At the r2SCAN level, tetragonal LiSiBO$_4$ (I$\bar{4}$) shows a B$_0$ of 102 GPa, a G of 77 GPa and a tensile modulus of 184 GPa.
At the PBE level, Sc5TiGa3 (P6322) shows a crystallographic density D$_x$ of 4.48 g/cc, an energy above the convex hull of competing phases of 29 meV/atom, a cohesion energy of 4.20 eV/atom and a DOS at the Fermi level of 0.98 per eV per atom.
At the r2SCAN+rVV10 level, K4WO4Te (P3m1) shows a crystallographic density D$_x$ of 3.59 g/cc and a cohesion energy of 4.58 eV/atom.
At the r2SCAN+U, with Pr³⁺ and U = 5 eV level, tetragonal KPrTe$_4$ (P4/nbm) (U: 5, valence: 3) shows a top of the occupied 4f states (r2SCAN+U) of -5.0 eV and a lowest-lying empty 4f level position calculated with r2SCAN + Hubbard U of 1.0 eV.
According to a learned potential, quasi-harmonic to first order, on a structure that the potential relaxed and DFT didn't, monoclinic Fe$_2$O$_3$ (C2) has a direction-averaged linear CTE at 300 K (MLIP) of 5.4 ppm/°C, a linear thermal expansivity α averaged over 300–1000 K with a machine-learned force field of 6.9 ppm/°C, a Grüneisen parameter γ at 300 K (MLIP) of 0.96 and a thermal pressure coefficient at 300 K from a machine-learning potential of 2.82 MPa/K. Measurements on Fe2O3 (hematite, R-3c) find a linear thermal expansion coefficient of 9.4 10⁻⁶/K (mean coefficient). Measurements on Fe2O3 (α, R-3c) find a Grüneisen parameter of 1.99.
At the r2SCAN+rVV10 level, tetragonal MnZrN (P4/mmm) shows a V/N of 12.9 Å3/atom.
At the RPBE against the same mixture level, Ba2NiTaO6 (R-3m) (compare: mixture) shows an E$_{RPBE}$(compound) − E$_{RPBE}$(competing-phase mixture) of 17 meV/atom.
According to r2SCAN, tetragonal Na$_2$AcCmPo$_4$ (I$\bar{4}$m2) has a V/N of 37.5 Å3/atom.